Simulation summary

DFT-HSE06 run on ordered K₀.₈Na₀.₂At [No. 166], (112̄0)-oriented surface, 10.0 Å slab finished: calculated smallest direct gap = 3.607 eV
DFT-r2SCAN run on cubic MoBaO₃, K substitutional on Ba, on 1 of 8 sublattice sites finished: lattice constant a = 4.024 Å, mean distance from the doped site to its 12 nearest neighbours = 2.849 Å, change in volume per atom = -0.983 %